We ran r2SCAN on AlYBN3 (#156) and found that its hole eff. mass (directional harmonic avg.) is 1.104 m0.

When rubidium vanadium chromium oxide (RbVCrO6) (#74) (at 4 GPa) is calculated with r²SCAN+rVV10, the hole eff. mass (directional harmonic avg.) is 0.900 m0.